Computed values

Co₂BPSe₆ [P2₁/c, No. 14]
functional: r2SCAN+rVV10
ΔE_f: -0.33 eV per atom

RuTaO₄ [I4₁md, No. 109]
functional: r²SCAN
remark: not an altermagnet
maximum spin polarization of the current over all directions: 0.00 %
maximal altermagnetic spin-splitting energy: 0.00 eV
average altermagnetic spin splitting: 0.000 eV

CrB-type scandium monosilicide [Cmcm, No. 63], reaction: uptake_H2
functional: the RPA on a reaction (on r2SCAN's orbitals)
exothermicity of H₂ uptake (RPA): 0.45 eV per molecule

CuCdAlTe3 [P222], no spin
functional: r2SCAN+rVV10
density: 5.53 g/cm³
atomisation energy per atom: 3.21 eV per atom

In₂₇As₂₄S₄ [R3, No. 146]
functional: r2SCAN+rVV10
density: 5.37 g/cm³
energy relative to competing phases: 17 meV atom⁻¹
atomisation energy per atom: 3.25 eV per atom
DOS at E_F: 0.10 per eV per atom

ZnTiSb₂O₆ [R3, No. 146]
functional: r2SCAN+rVV10
atomic volume: 13.2 Å³/atom

bismuth indate [P2₁/c, No. 14]
functional: r2SCAN+rVV10
ΔE_f: -1.60 eV per atom

MgBeSe₂ [P2/m, No. 10]
functional: r2SCAN+rVV10
atomic volume: 19.1 Å³/atom

Si₂Sb₃ [P1̄, No. 2]
functional: r2SCAN+rVV10
atomic volume: 27.3 Å³/atom

Sc₄CoRu₇Sb₄ [P4̄3m, No. 215], double counting: fixed, bands: r2scan, kelvin: 600
functional: r2SCAN+DMFT at 600 K with a fixed double counting
magnetic-ion contribution to the states at the poorer edge of the DMFT gap (0 if there is no gap or a wide band sets it): 0.00 %

Li4NbO5 [P-1]
functional: HSE
remark: the magnetic order is undecided
largest local moment: 0.71 Bohr magnetons
spontaneous magnetization: 0.12 T
lowest energy among non-FM spin configurations, referenced to FM: -1 meV per magnetic atom

MgMn3CoNi3 [P4/nmm]
functional: r²SCAN
bulk modulus: 151 GPa

Rb₂Cu₃SbF₁₁ [Cm, No. 8]
functional: r2SCAN+U
density: 4.23 g/cm³

BaMn₂Cr₂F₁₂ [R3m, No. 160]
functional: r²SCAN
atomic volume: 15.2 Å³/atom

K₂Cu₃Ni₂F₁₅ [R3̄m, No. 166]
functional: r2SCAN+U
elastic shear modulus: 51 GPa
elastic modulus: 131 GPa

SbI3F6 [C2]
functional: G0W0@r2SCAN (with r2SCAN's spin-orbit coupling added)
calculated minimum direct band gap (G0W0+SOC): 3.66 eV
calculated direct QP gap minus fundamental QP gap (G_0W_0, SOC included): 0.20 eV

silver(I) bromide [P6₃/mmc, No. 194]
functional: AFQMC on cohesion (with the RPA's size correction)
auxiliary-field QMC cohesive energy E_coh: 2.63 eV per atom
fraction of the cohesive energy due to electron correlation: 44 %
observed: AgBr (Fm-3m): cohesive energy 2.55 eV per atom

ZnScInSe₄ [P2₁/c, No. 14]
functional: r2SCAN+rVV10
calculated electronic band gap: 1.50 eV

ZnCrTiSe₃S [Cm, No. 8]
functional: r2SCAN+rVV10
ΔE_f: -1.09 eV per atom

Co₂Be [I4/mmm, No. 139], (100) slab
functional: r²SCAN
surface energy σ: 2.74 J/m²

MAX-phase V₂GaC, (0001) slab
functional: r²SCAN
surface energy σ: 2.47 J/m²

Co₁₃Ni₁₀B₆ [Fm3̄m, No. 225]
functional: r²SCAN
density: 8.44 g/cm³
energy relative to competing phases: 57 meV atom⁻¹
atomisation energy per atom: 5.12 eV per atom
DOS at E_F: 0.76 per eV per atom

Cu₂Th₂O₇ [Fd3̄m, No. 227]
functional: r2SCAN+U
atomic volume: 12.8 Å³/atom

Au₂OsO₆ [P1̄, No. 2], spin-unpolarized
functional: r²SCAN
density: 7.99 g/cm³
atomisation energy per atom: 4.07 eV per atom

BaZrNbSe₅ [P1̄, No. 2]
functional: r²SCAN
ΔE_f: -1.48 eV per atom

FeAsTe [Pbca]
functional: r²SCAN
total magnetic moment per atom: 0.00 μB/atom

Sr₃GeO₄ [Pa3̄, No. 205]
functional: r²SCAN
atomic volume: 16.4 Å³/atom

NiPdO₃ [R3̄, No. 148], start: r²SCAN
functional: G0W0@r2SCAN
E_g (G0W0/r2SCAN): 2.00 eV
minimum spin-conserving direct band gap (r2SCAN+G0W0): 2.07 eV
splitting between majority- and minority-spin conduction band minima in r²SCAN-based G0W0: 0.00 eV
valence band edge spin splitting (G0W0 on r2SCAN): 0.00 eV

MnRhAl₂ [I4/mmm, No. 139], (101) slab
functional: GGA-PBEsol
work function Φ: 4.04 eV

Sn₂TcO₆ [Pbcn, No. 60]
functional: r²SCAN
largest local moment: 1.70 Bohr magnetons
spontaneous magnetization: 0.00 T
lowest energy among non-FM spin configurations, referenced to FM: -16 meV per magnetic atom

stannite-type Cu₂HgSiTe₄, (102) slab
functional: r2SCAN+rVV10
surface energy σ: 0.48 J/m²

La₅Ni₂As [P2₁2₁2₁, No. 19]
functional: r²SCAN
density: 6.73 g/cm³
energy relative to competing phases: 45 meV atom⁻¹
atomisation energy per atom: 4.55 eV per atom
DOS at E_F: 0.71 per eV per atom